Computed values

[LDA (VWN)] Ba2LuAsO6 (space group Fm-3m, No. 225): computed smallest valence-to-conduction band gap at the same k-point = 3.001 eV
[r²SCAN] PdAg (space group Pmmn, No. 59) (remark: doubtful): average vF = 4.093 10⁵ m/s